Calculated properties

| compound | case | theory | remark | change in apparent activation energy relative to the clean surface, both measured from the gas phase [eV] |
|---|---|---|---|---|
| Mo(C6H6)(CO)(ads) → Mo(C6H6)(ads) + CO(ads) on O-covered Mo(110), initial O coverage 8.0 atoms nm⁻² | 1.12 nm² cell | optB88-vdW//rev-vdW-DF2 | the same calculation in rev-vdW-DF2 missed its lab check on clean surfaces' barriers; the barrier may be too high, as the path starts above the reactants' lowest state; the layer rearranges into a higher form than its reference, and a lower one may exist; the clean surface was searched harder than the layer; it binds differently on the clean surface | 1.68 |
| dissociation of adsorbed HI into H* and I* on Ru(0001) at an I precoverage of 5.9 nm⁻² | 1.02 nm² cell | rev-vdW-DF2 | this method missed its lab check on clean surfaces' barriers; the clean surface's value is doubtful; the saddle is mainly another motion than the bond's breaking | 0.23 |